First-principles data

We ran r2SCAN+U on rhombohedral NiSnF6 (R-3) (T = 600 K) and found that its lattice contribution to the thermal conductivity along a within one grain of size 100 nm is 2.7 W/(m K), its single-grain lattice thermal conductivity κl (b axis, 100 nm grain) is 2.7 W/(m K) and its lattice thermal conductivity along the c axis within a single 100 nm grain is 3.7 W/(m K).

We ran r2SCAN on monoclinic CsZn4(BO3)3 (P2/c) (T = 300 K) and found that its lattice contribution to the thermal conductivity along a within one grain of size 100 nm is 1.2 W/(m K), its single-grain lattice thermal conductivity κl (b axis, 100 nm grain) is 1.8 W/(m K) and its lattice thermal conductivity along the c axis within a single 100 nm grain is 1.1 W/(m K).